Computed values

At the r²SCAN+SOC level, Zr substituting for Mo (site 1 of 3) in WMo5N6 (R32) (1 in 20) (remark: doubtful: it includes the strain energy of another functional's geometry) shows a substitution energy of -3.15 eV.
At the hybrid DFT (HSE06) level, tantalum-site aluminum in fergusonite lutetium orthotantalate (C2/c) (1 in every 4 substituted) (remark: doubtful: it includes the strain energy of another functional's geometry) shows a substitution energy of 5.65 eV.
At the DFT (r2SCAN) level, platinum-site gold (site 1 of 3) in La₂Pt₄Al₃Si (P-4m2) (1 in every 16 substituted) (remark: doubtful) shows a substitution energy of 1.01 eV.
At the DFT (LDA) level, oxygen-site fluorine in Cs₃PtO₄ (I4/mmm) (1 in every 16 substituted) (remark: doubtful: it includes the strain energy of another functional's geometry) shows a substitution energy of -2.28 eV.